First-principles data

compound	symmetry	theory	volume [A^3/atom]
Hg4TeS3	P-43m	GGA-PBEsol	27.7